{"formula": "In2GaTe3", "sg": "P-3m1", "case": "Sn atom occupying an In lattice site (SnIn), doped with 25% tin", "xc": "DFT (PBE)", "density of states N(E) averaged over approximately E_F ± 0.4 eV [states/eV per atom]": 0.426}
{"formula": "In6Te2Se3S", "sg": "Cm", "case": "two-dimensional crystal, layer count 2", "xc": "revPBE+D3(BJ)", "remark": "doubtful", "EA [eV]": 4.30}
{"formula": "Ge2BiSbTe5 (010) surface", "sg": "Cm", "case": "9.1 Å thick", "xc": "r2SCAN meta-GGA", "surface energy per unit area [J/m²]": 0.20}
{"formula": "half-Heusler LuPtBi", "case": "neutral vacancy on the Lu sublattice (VLu), 24-atom supercell", "xc": "DFT (PBE)", "density of states N(E) averaged over approximately E_F ± 0.4 eV [states/eV per atom]": 0.335}
{"formula": "SrH2", "sg": "Fm-3m", "case": "(111) surface, 16.9 Å film", "xc": "WC", "calculated smallest direct gap [eV]": 2.601}
{"formula": "CoAl6", "sg": "Immm", "xc": "r2SCAN meta-GGA", "density of states N(E) averaged over approximately E_F ± 0.2 eV [states/eV per atom]": 0.311}
{"formula": "InGa2P3", "sg": "P3m1", "case": "(11-20) surface, 3.9 Å film", "xc": "DFT (PBEsol)", "valence band maximum below the vacuum level [eV]": 5.54}
{"formula": "epsilon-Lu2S3 (0001) surface", "case": "9.0 Å thick", "measured": "bulk Lu2S3 (corundum, R-3c): band gap 3.18 eV", "xc": "HSE06@PBE", "calculated electronic band gap [eV]": 3.52}